First-principles data

NbSSe, sheet
functional: LDA
lowest ω_opt(Γ) (< 0 if imaginary): 160.1 1/cm